Within r2SCAN, LaYbO3 perovskite is found to have a bulk modulus divided by modulus of rigidity of 2.19, a longitudinal wave speed c_L of 5.47 km/s, a sound velocity v_T (shear mode) of 2.91 km/s, an average speed of sound of 3.26 km/s, a Debye temperature of 395 K and a minimum lattice thermal conductivity of 1.0 W/mK.